According to r²SCAN, YNi2 [Fd-3m] has a density of 7.59 g/cm³, an energy above competing phases of 5 meV/atom, a cohesive energy of 4.84 eV/atom and a states at Fermi level of 0.39 per eV per atom. At the r²SCAN level, orthorhombic CuKO2 [Pmmm] shows a density of 3.98 g/cm³, an energy above competing phases of 31 meV/atom and a cohesive energy of 3.74 eV/atom. At the r²SCAN level, monoclinic AlLiN4Si2 [Pc] shows a density of 3.13 g/cm³, an energy above competing phases of 3 meV/atom and a cohesive energy of 5.60 eV/atom. At the PBEsol level, tetragonal B15H2La2Sr [I4/mmm] shows a density of 4.31 g/cm³, an energy above competing phases of 13 meV/atom and a states at Fermi level of 0.09 per eV per atom. At the r²SCAN level, tetragonal BLiS4Si [I-4] shows a density of 2.31 g/cm³, an energy above competing phases of 17 meV/atom and a cohesive energy of 4.31 eV/atom. At the r²SCAN level, tetragonal Be2P2SeSi [I-4m2] shows a density of 3.07 g/cm³, an energy above competing phases of 10 meV/atom and a cohesive energy of 4.20 eV/atom. According to PBEsol, hexagonal N6Ta4Ti [P6322] has a density of 12.13 g/cm³, an energy above competing phases of -22 meV/atom and a states at Fermi level of 0.08 per eV per atom. According to r²SCAN+rVV10, Sr2ZnTaO6 [I4/m] has a density of 6.91 g/cm³, a cohesive energy of 5.90 eV/atom and a states at Fermi level of 0.321 per eV per atom. According to r²SCAN+rVV10, orthorhombic Ba16NiSi29Zn2 [Pmm2] has a density of 4.45 g/cm³, an energy above competing phases of 37 meV/atom, a cohesive energy of 4.28 eV/atom and a states at Fermi level of 0.48 per eV per atom. According to r²SCAN+rVV10, tetragonal Be2CdTe3 [P42/mnm] has a density of 5.23 g/cm³, an energy above competing phases of 83 meV/atom and a cohesive energy of 3.17 eV/atom. At the r²SCAN level, LiTaW3Si8N16 [R3m] shows a density of 6.28 g/cm³, an energy above competing phases of 54 meV/atom and a cohesive energy of 6.20 eV/atom. At the r²SCAN+U level, monoclinic MoNbO4 [P2/c] shows a density of 5.91 g/cm³ and an energy above competing phases of -60 meV/atom. According to r²SCAN+rVV10, Si3O6S [Cm] (no spin) has a density of 2.08 g/cm³ and a cohesive energy of 6.13 eV/atom. At the r²SCAN level, rhombohedral As2SnTl [R-3m] shows a density of 8.01 g/cm³, an energy above competing phases of 94 meV/atom, a cohesive energy of 2.75 eV/atom and a states at Fermi level of 0.41 per eV per atom. At the r²SCAN level, Li3AuZnAlAs3 [C2221] shows a density of 5.59 g/cm³, an energy above competing phases of 39 meV/atom and a cohesive energy of 3.02 eV/atom. According to r²SCAN+rVV10, rhombohedral AlAs2O6V [R3] has a density of 4.20 g/cm³, an energy above competing phases of 42 meV/atom and a cohesive energy of 5.32 eV/atom. At the r²SCAN level, rhombohedral BeHfN2 [R-3m] shows a density of 7.27 g/cm³, an energy above competing phases of 143 meV/atom and a cohesive energy of 6.41 eV/atom. At the r²SCAN level, cubic Al3Cu9Si [P-43m] shows a density of 7.10 g/cm³, an energy above competing phases of 25 meV/atom, a cohesive energy of 4.05 eV/atom and a states at Fermi level of 0.17 per eV per atom. According to r²SCAN, monoclinic Ag6Al4BaGe2O12 [C2/m] has a density of 6.39 g/cm³, an energy above competing phases of 41 meV/atom, a cohesive energy of 5.08 eV/atom and a states at Fermi level of 0.03 per eV per atom. According to r²SCAN+rVV10, tetragonal BaSnTe4Tl2 [I-42m] has a density of 6.95 g/cm³, an energy above competing phases of 0 meV/atom and a cohesive energy of 3.32 eV/atom. According to r²SCAN+D4, trigonal PtTe5 [P-3m1] has a density of 7.96 g/cm³, an energy above competing phases of 57 meV/atom and a states at Fermi level of 0.23 per eV per atom. At the r²SCAN+U+rVV10 level, infinite-layer CaCuO2 shows a density of 4.88 g/cm³ and an energy above competing phases of 12 meV/atom. At the r²SCAN+rVV10 level, trigonal B2S9Se6W6 [P31m] shows a density of 7.09 g/cm³, an energy above competing phases of 33 meV/atom and a cohesive energy of 5.32 eV/atom. At the r²SCAN level, hexagonal CHf [P63/mmc] shows a density of 11.98 g/cm³, a cohesive energy of 7.52 eV/atom and a states at Fermi level of 0.211 per eV per atom. In experiments on CHf (Fm-3m), the cohesive energy is 380 kcal/mol. In experiments on CHf (rock salt, Fm-3m), the density is 12.67 g/cm³ (theoretical density). According to r²SCAN, orthorhombic LaS3Ti [Pnma] has a density of 4.62 g/cm³, an energy above competing phases of 15 meV/atom and a cohesive energy of 5.56 eV/atom. At the r²SCAN level, cubic AgDy2Rh [Fm-3m] shows a density of 10.38 g/cm³, an energy above competing phases of 26 meV/atom and a states at Fermi level of 0.57 per eV per atom. At the r²SCAN+rVV10 level, monoclinic CsIn3Te4 [C2/c] shows a density of 5.00 g/cm³, an energy above competing phases of 70 meV/atom and a cohesive energy of 2.95 eV/atom. At the r²SCAN level, orthorhombic CoGa2GeNi2 [Amm2] shows a density of 7.83 g/cm³, a cohesive energy of 4.23 eV/atom and a states at Fermi level of 0.311 per eV per atom. According to r²SCAN, tetragonal Ir2O6W [P42/mnm] has a density of 11.19 g/cm³, an energy above competing phases of 130 meV/atom, a cohesive energy of 5.71 eV/atom and a states at Fermi level of 0.11 per eV per atom. At the r²SCAN+rVV10 level, rhombohedral ordered Hg0.5Zn0.5S [R3m] shows a density of 6.15 g/cm³, an energy above competing phases of 57 meV/atom and a cohesive energy of 2.70 eV/atom. According to r²SCAN, monoclinic CHf4N2 [C2/m] has a density of 13.19 g/cm³, an energy above competing phases of 102 meV/atom, a cohesive energy of 7.47 eV/atom and a states at Fermi level of 0.25 per eV per atom. At the r²SCAN+rVV10 level, orthorhombic Ca2Cu [Pnma] shows a density of 2.64 g/cm³, an energy above competing phases of -5 meV/atom, a cohesive energy of 2.92 eV/atom and a states at Fermi level of 0.70 per eV per atom.